DD-RSH-CAM gives copper at the germanium position (Cu_Ge) in alpha-GeSe in Pnma, orthorhombic a distance between Cu and its nearest neighbor Se in the 0 charge state of 2.37 Å, a copper displacement from the lattice site in the 0 charge state of 0.80 Å, a distance between Cu and its nearest neighbor Se in the -1 charge state of 2.37 Å and a copper displacement from the lattice site in the -1 charge state of 0.91 Å.